lanthanum palladium antimonide (LaPd₂Sb₂) (No. 129), r2SCAN-optimized geometry | r²SCAN+SOC | mean Fermi velocity vF 6.44 ×10⁵ m/s
V₃CAs (No. 63), r2SCAN-relaxed structure, a < c < b | LAK | mean Fermi velocity vF 3.20 ×10⁵ m/s
LaRh6Ge4 (P-6m2), r2SCAN structure | PBEsol | mean Fermi velocity vF 4.24 ×10⁵ m/s
Ni₂GeP (No. 57), r2SCAN-relaxed structure, c < b < a | LAK | mean Fermi velocity vF 6.43 ×10⁵ m/s